Computed values

We ran DFT-r2SCAN on a (111̄) slab of AlCsAs₂Se₅ in P1, no. 1 and found that its surface energy is 0.27 J/m2. When a (100) slab of thallium hafnium oxide (Tl₂HfO₃) in Pnma, no. 62 is calculated with DFT-r2SCAN, the surface energy is 0.33 J/m2. When a (312) slab of vanadium arsenide (VAs₂) in I4/mcm, no. 140 is calculated with DFT-r2SCAN, the surface energy is 1.00 J/m2. We ran DFT-r2SCAN on a (100) slab of HgSi₂O₄ in F4̄3m, no. 216 and found that its surface energy is 1.00 J/m2.